First-principles data

| Formula | Symmetry | Method | Remark | Hole effective mass (harmonic mean over directions) [m₀] |
|---|---|---|---|---|
| YGaS₃ | No. 62 | DFT (PBEsol) | - | 0.521 |
| Na₂UF₈ | No. 139 | DFT (r2SCAN) | - | 3.876 |
| RbNbP₂O₈ | No. 12 | DFT (PBEsol) | doubtful | 3.231 |
| C₃H₁₂AlN | No. 160 | r²SCAN+D3(BJ) | doubtful | 3.487 |